{"formula": "dipolar dissociation (DD) channel e⁻ + GeF(NH2) → F⁻ + [Ge(NH2)]⁺ + e⁻ (gas phase)", "xc": "B2GP-PLYP-D3(BJ)//ωB97X-D3(BJ)", "remark": "not checked against measurements", "thermodynamic threshold (T = 0 K) [eV]": 8.94}
{"formula": "amorphous SiO2 with 4.1 OH groups/nm²", "case": "N atom (bonded to 2 C and Al) of intact adsorbed Al(NMe2)3, surface coverage 0.69 nm⁻²", "xc": "HSE06 ΔSCF on r²SCAN+rVV10 geometries", "remark": "its lab check passed, but had no case like this; one small patch, and a learned potential made the glass; the surface is metastable, as it has a lower form; at best metastable, as a reacted form is lower", "E_B(N 1s) (adsorbate-free surface E_vac = 0, calibrated to one experimental line) [eV]": 403.35}
{"formula": "MnF2 + F channel of gas-phase MnF3 dissociation", "xc": "PBE0-D3(BJ)//ωB97X-D3(BJ)", "remark": "not checked against measurements", "0 K bond dissociation energy [eV]": 3.10}
{"formula": "B-niobium(V) oxide", "sg": "C2/c", "case": "Ta in an interstitial position (Ta_i)", "xc": "r²SCAN with HSE06 band edges", "remark": "a lower state may be missing; a charge may not be stable; a further charge may be stable; the guest may have taken a host atom's site", "q_min (lowest stable charge state) [e]": 1}
{"formula": "gaseous Mg(NH2)", "case": "name: amidomagnesium", "xc": "r²SCAN-D4//ωB97X-D3(BJ)", "remark": "not checked against measurements", "first vertical ionization energy [eV]": 7.23, "adiabatic ionization energy [eV]": 7.18, "electron affinity (vertical) [eV]": 0.85, "AEA [eV]": 0.91, "vertical detachment energy (VDE) of the anion [eV]": 0.93}
{"formula": "Lu/Ta co-doped tetragonal Hf0.5Zr0.5O2 (P42/nmc) with 6.25% Lu and 6.25% Ta on the cation sites", "case": "unstressed, disorder represented by a single Hf14Zr14Lu2Ta2O64 quasirandom cell", "xc": "DFT (PBEsol)", "remark": "not checked against measurements", "minimum pseudocubic lattice parameter [Å]": 5.061, "intermediate edge length of the pseudocubic cell [Å]": 5.070, "longest edge of the pseudocubic cell [Å]": 5.176}
{"formula": "dissociative ionization of gaseous SiHClBr2 into SiHBr2 + Cl⁺ + 2 e⁻ by electron impact", "xc": "r²SCAN-D4//ωB97X-D3(BJ)", "remark": "not checked against measurements", "thermodynamic threshold (T = 0 K) [eV]": 17.52}
{"formula": "hydroxylated monoclinic HfO2(001), with 7.6 bridging OH per nm²", "case": "surface O atom (bonded to H and 2 Hf, and to Mo of the adsorbate; 0.2 Å above the adsorbate-free surface's top heavy atom) beside the adsorbed product of the step O-H* + MoO2Cl2 → O-MoO2Cl* + HCl, coverage 0.95 per nm²", "xc": "HSE06 ΔSCF on r²SCAN+rVV10 geometries", "remark": "its lab check passed, but had no case like this; the product may have lower forms", "E_B(O 1s) (adsorbate-free surface E_vac = 0, calibrated to one experimental line) [eV]": 537.38, "O 1s binding energy shift relative to the substrate peak [eV]": 2.07}
{"formula": "HfSiO4/Si(001)", "case": "Hf atom (bonded to 6 O at 1.97 to 2.68 Å; 3.1 Å into the amorphous HfSiO4 from the interface) in a stack", "xc": "r²SCAN ΔSCF on HSE06 geometries", "remark": "atoms' shifts narrowly missed their lab check; one small model of the interface; the frozen core made Hf's shifts 21% too large in test molecules", "Hf 4f binding energy shift relative to the average inside the amorphous HfSiO4 [eV]": -0.53}
{"formula": "unmodified ruthenium (0001)", "case": "ordered monolayer of the alcohol C8H18O (R-OH → RO* + ½ H2, R = octyl), areal density 5.29 nm⁻², 1-molecule supercell", "xc": "rev-vdW-DF2", "remark": "this kind of calculation missed its lab check; such tilts were far too large", "chain tilt with respect to the substrate normal [deg]": 26}
{"formula": "regular Si–Si bond near the Si(001)/SiO2 interface", "case": "0.2 Å into the amorphous SiO2 from interface 2, total charge 0, reaction: Si-Si + HCl → Si-Cl + H-Si", "xc": "r²SCAN+rVV10", "remark": "one path at one site in one model; an end point may not be fully relaxed; more than one step, with one saddle converged; not checked against measurements", "transition-state energy, E_TS, with the bare neutral site and HCl in the gas phase as the energy zero [eV]": 2.52}
{"formula": "dissociative ionization of gaseous Al(SiCl3)Cl2 into Al(SiCl3)Cl + Cl⁺ + 2 e⁻ by electron impact", "xc": "r²SCAN-D4//ωB97X-D3(BJ)", "remark": "not checked against measurements", "thermodynamic threshold (T = 0 K) [eV]": 17.88}
{"formula": "zinc-blende boron nitride", "case": "Y-for-B substitution (Y_B)", "xc": "DD-RSH-CAM", "remark": "not converged with the cell's size", "free-to-bound emission linewidth at 300 K (electron capture in charge state +1) [eV]": 0.71}
{"formula": "amorphous gallium zinc oxide with an atomic Ga:Zn ratio of 5:1", "case": "Ga atom (neighbours O at 1.82, 1.86, 1.87 and 1.95 Å; nearest metal Ga at 2.98 Å; 4.5 Å from the defect) at an O vacancy holding one H (charge 0; as H on metal; the missing O was bonded to 3 Ga; nearest metals Ga at 1.5 Å, Ga at 1.8 Å, Ga at 2.1 Å, Ga at 3.2 Å and Ga at 3.7 Å)", "xc": "LAK on r²SCAN geometries", "remark": "a learned potential made the glass; this form is never the stable one in HSE06", "s-orbital spin population in the atom's PAW sphere [electrons]": 0.003, "spin-up minus spin-down p occupancy of the atom's PAW sphere [electrons]": 0.003, "d contribution to the atomic spin moment inside the PAW sphere [electrons]": 0.001}
{"formula": "rhenium", "sg": "P6_3/mmc", "case": "substitutional Te solute on the Re site at the (0001) deformation fault (I2)", "xc": "DFT (r2SCAN)", "remark": "this method missed its lab check; the reference site may not be converged", "Δγ per 1% of sites (dilute random solution estimate) [mJ/m²]": 12.2}
{"formula": "the reaction NO* → N* + O* on Si-terminated C54-TiSi2(111)", "xc": "harmonic transition-state theory on rev-vdW-DF2", "remark": "this method missed its lab check on barriers", "log₁₀ of the forward rate constant k_f (s⁻¹) at 200 °C": 12.7, "log₁₀ of the forward rate constant k_f (s⁻¹) at 300 °C": 12.8, "log₁₀ of the forward rate constant k_f (s⁻¹) at 400 °C": 12.9, "log10(k_rev/s⁻¹) at 300 °C, per site at unit coverages": -14.1}
{"formula": "otherwise H-terminated Ge(001)-(2×1)", "case": "reaction Br* + H* → HBr(g) (recombinative desorption) at the two atoms of one dimer (Ge-Br and Ge-H), 2.56 nm² slab cell", "xc": "rev-vdW-DF2//r²SCAN+rVV10", "remark": "r2SCAN+rVV10 missed its lab check on barriers; the saddle may be that of another motion", "activation energy [eV]": 1.60, "activation energy of the reverse reaction starting from the adsorbed products [eV]": 0.03, "E_a,overall incl. desorption (largest energy increase from any state to a later one) [eV]": 1.89}
{"formula": "Ti(CH3CH(CH3)OH)(CH3CH(CH3)O)3(NH) adsorbed on N/Ti-terminated TiN(100)", "xc": "rev-vdW-DF2", "closest Ti(ads)–N(surf) contact [Å]": 2.13, "d_min(Ti_ads-Ti_surf) [Å]": 2.88, "closest O(ads)–Ti(surf) contact [Å]": 2.08, "closest N(ads)–Ti(surf) contact [Å]": 2.05, "longest intra-adsorbate C-C bond length [Å]": 1.53, "maximum Ti–O bond distance in the adsorbate [Å]": 2.52}
{"formula": "dipolar dissociation (DD) channel e⁻ + CF2Cl2 → F⁻ + [CFCl2]⁺ + e⁻ (gas phase)", "xc": "ωB97M-V//ωB97X-D3(BJ)", "remark": "not checked against measurements", "thermodynamic threshold (T = 0 K) [eV]": 9.70}
{"formula": "Si/Ce co-doped tetragonal HfO2 (P42/nmc) with 6.25% Si and 6.25% Ce on the cation sites", "case": "unstressed, disorder represented by a single Hf28Si2Ce2O64 quasirandom cell", "xc": "hybrid DFT (HSE06)", "remark": "the same calculation in r2SCAN+rVV10 missed its lab check; the tetragonal cell is distorted, and is tetragonal only on average; the cell is held, and may deform if free; linear only in small fields", "one third of the trace of the static dielectric tensor at fixed strain": 36.2, "lowest eigenvalue of the clamped static dielectric tensor": 19.0, "intermediate principal clamped static permittivity ε^S": 42.3, "maximum principal value of the clamped static dielectric tensor (constant strain)": 47.2}
{"formula": "gallium(III) nitride", "case": "Al–H defect pair (Al_Ga–H_i), ground-state configuration in each charge state", "xc": "DFT (r2SCAN)", "remark": "not checked against measurements", "lowest eigenvalue of the elastic dipole tensor in charge state +1, with the Fermi level at the VBM (positive for lattice expansion) [eV]": 5.9, "elastic dipole tensor, middle principal component, q = +1, E_F at VBM, positive if the defect expands the lattice [eV]": 6.0, "largest principal value of the elastic dipole tensor in charge state +1 with the Fermi level at the VBM (positive for lattice expansion) [eV]": 7.3}
{"formula": "gaseous CoCl2(PH3)", "case": "name: dichloro(phosphine)cobalt", "xc": "binary-encounter-Bethe (BEB) theory on Hartree-Fock orbitals with an ωB97M-V threshold", "remark": "not checked against measurements; Hartree-Fock's electronic state may differ from DFT's", "total ionisation cross section σ_ion for 10 eV electrons [Å²]": 0.0260, "total ionisation cross section σ_ion for 12 eV electrons [Å²]": 0.305, "total ionisation cross section σ_ion for 15 eV electrons [Å²]": 2.01, "total ionisation cross section σ_ion for 20 eV electrons [Å²]": 5.08, "total ionisation cross section σ_ion for 30 eV electrons [Å²]": 9.21, "total ionisation cross section σ_ion for 50 eV electrons [Å²]": 12.6}
{"formula": "a-In–Ga–Zn–O with cation ratio In:Ga:Zn = 1:4:1", "case": "Ga atom (bonded to 4 O at 1.81 to 1.89 Å), undefected host, quenched structure no. 1", "xc": "LAK on r²SCAN geometries", "remark": "such values missed their lab check; a learned potential made the glass; the sign means little, as η is near 1", "NQCC C_Q for Ga-71 [MHz]": -15.3}
{"formula": "seventh intermediate in the aqueous cleavage of the Si-O bond of Si(NH2)2(OH)-OSiH3 (a cluster model of silicon oxynitride) by water (helped by H3PO4)", "case": "3 further explicit waters, etchant at 1 mol/L, associative path; at this point: adduct", "xc": "B3LYP-D4/C-PCM", "silicon–oxygen separation along the bond to the leaving group [Å]": 1.798}
{"formula": "gas-phase dissociation ZnMe(CH2Ph) → ZnMe + CH2Ph", "xc": "PBE0-D3(BJ)//ωB97X-D3(BJ)", "remark": "not checked against measurements", "0 K bond dissociation energy [eV]": 2.49}
{"formula": "nitrogen substituted for oxygen at the 180° domain wall on the (11-20) plane of LiNbO3 (space group R3c)", "case": "wall of Y type, charge -1, defect at (0.625, 0.875, 0.25) in the non-polar parent phase's rhombohedral cell, coverage of one defect per 82 Å² of wall", "xc": "r²SCAN on r²SCAN+rVV10 geometries", "remark": "not checked against measurements; uncorrected for its images' field, which can attract the wall", "migration barrier for the domain-wall step through the defect, easier direction [eV]": 0.122, "ΔE‡ of the domain-wall step through the defect, harder direction [eV]": 0.236, "overall activation energy for the domain wall to cross the defect, easier direction [eV]": 0.214, "highest overall energy barrier for domain-wall motion past the defect in the harder direction [eV]": 0.248}
{"formula": "CaF2-type cobalt disilicide", "case": "diffusion of Co-site Ti via Co vacancies, path: the lowest for long-range travel", "xc": "DFT (PBEsol)", "remark": "not checked against measurements", "energy barrier to migration with the cell volume changed hydrostatically by -1.5% [eV]": 2.964, "energy barrier to migration with the cell volume changed hydrostatically by +1.5% [eV]": 2.740, "diffusion barrier with -2% equibiaxial strain applied in the (001) plane (most favourable orientation) [eV]": 2.722, "diffusion barrier with +2% equibiaxial strain applied in the (001) plane (most favourable orientation) [eV]": 2.538, "diffusion barrier for the most favourable orientation under uniaxial [100] loading, strain -1% [eV]": 2.802, "diffusion barrier for the most favourable orientation under uniaxial [100] loading, strain +1% [eV]": 2.761}
{"formula": "a-In–Ga–Zn–O with cation ratio In:Ga:Zn = 4:1:1", "case": "O atom (bonded to 2 In and 1 Ga; 2.77 Å from the defect) at an O vacancy (charge +2; the missing O was bonded to 3 In and 1 Zn; nearest metals Zn at 2.1 Å, In at 2.4 Å, In at 2.7 Å, In at 2.8 Å and Ga at 3.2 Å)", "xc": "LAK on r²SCAN geometries", "remark": "such values missed their lab check; a learned potential made the glass; includes a lasting rearrangement of the glass; the sign means little, as η is near 1", "C_Q(¹⁷O) [MHz]": 3.37}
{"formula": "Ga0.75Sc0.25N in the wurtzite structure with 4.17% of its cations and 4.17% of its nitrogen atoms removed to form compensating vacancies", "case": "unstressed, disorder represented by a single Ga34Sc12N46 quasirandom cell", "xc": "DFT (r2SCAN)", "remark": "not checked against measurements", "static k value perpendicular to the c-axis at fixed strain": 11.53, "static k value along c at fixed strain": 13.34}
{"formula": "a-In–Ga–Zn–O with cation ratio In:Ga:Zn = 3:1:1", "case": "O atom (bonded to 2 In and 1 Zn; 3.66 Å from the defect) at an O vacancy holding one H (charge +1; as H on metal; the missing O was bonded to 1 In and 3 Zn; nearest metals Zn at 2.0 Å, Zn at 2.1 Å, Zn at 2.4 Å, In at 2.5 Å and In at 3.0 Å)", "xc": "DFT (r2SCAN)", "remark": "such values missed their lab check; a learned potential made the glass", "C_Q(¹⁷O) [MHz]": 4.71, "EFG asymmetry parameter η": 0.83}
{"formula": "regular Al-O bond near the a-Al2O3/a-InGaZn4O7 interface", "case": "2.9 Å into the amorphous Al2O3 from interface 1, total charge 0, reaction: Al-O + H2 → Al-H + H-O", "xc": "r²SCAN+rVV10", "remark": "one path at one site in one model; not checked against measurements", "transition-state energy, E_TS, with the bare neutral site and H2 in the gas phase as the energy zero [eV]": 1.21, "final-state energy on the reaction path, measured from the unreacted neutral site and isolated H2 [eV]": 1.08}
{"formula": "gas-phase reaction TiF4(py) → TiF4 + pyridine", "case": "py: pyridine", "xc": "a collision-limit estimate on PBE0-D3(BJ)", "remark": "not checked against measurements", "log10 k_∞ (s⁻¹), upper bound, 200 °C": 8.8, "log10 k_∞ (s⁻¹), upper bound, 300 °C": 10.4, "log10 k_∞ (s⁻¹), upper bound, 400 °C": 11.4}